Calculated properties

NbTlCl6 (C2/c)
functional: derived from perturbation theory for the dielectric response (r2SCAN)
greatest of the three principal refractive indices: 2.14
largest principal Born effective charge of Nb: 6.50 e

demicheleite-(I) (BiSI) (Pnma)
functional: derived from perturbation theory for the dielectric response (r2SCAN)
greatest of the three principal refractive indices: 3.30
average transverse effective charge of bismuth: 5.03 e

Ta2Hg2O7 (Fd-3m)
functional: derived from perturbation theory for the dielectric response (r2SCAN)
greatest of the three principal refractive indices: 2.48
largest principal Born effective charge of Ta: 8.51 e

Pd3Cs2S4 (Fmmm)
functional: derived from perturbation theory for the dielectric response (r2SCAN)
greatest of the three principal refractive indices: 2.63
average transverse effective charge of palladium: 0.51 e

ScTeCl (P42/mmc)
functional: derived from perturbation theory for the dielectric response (r2SCAN)
greatest of the three principal refractive indices: 2.95
largest principal Born effective charge of Sc: 5.20 e

Zr(OH)2F2·5H2O (P2/c)
functional: derived from perturbation theory for the dielectric response (r2SCAN)
greatest of the three principal refractive indices: 1.58
largest principal Born effective charge of Zr: 5.42 e

ZrCl4 (P21/c)
functional: derived from perturbation theory for the dielectric response (r2SCAN)
greatest of the three principal refractive indices: 1.94
largest principal Born effective charge of Zr: 5.31 e

WOBr3 (Immm)
functional: derived from perturbation theory for the dielectric response (r2SCAN)
greatest of the three principal refractive indices: 2.82
largest principal Born effective charge of W: 11.73 e

γ-In2S3
functional: derived from perturbation theory for the dielectric response (r2SCAN)
greatest of the three principal refractive indices: 2.73
average transverse effective charge of indium: 3.32 e

KSn2SbTe4 (C2/m)
functional: derived from perturbation theory for the dielectric response (r2SCAN)
greatest of the three principal refractive indices: 5.02
average transverse effective charge of antimony: 7.55 e

ZrBa2Se4 (P42/ncm)
functional: derived from perturbation theory for the dielectric response (r2SCAN)
greatest of the three principal refractive indices: 2.80
largest principal Born effective charge of Zr: 8.35 e

RbSbSe2 (C2/c)
functional: derived from perturbation theory for the dielectric response (r2SCAN)
greatest of the three principal refractive indices: 2.90
average transverse effective charge of antimony: 2.71 e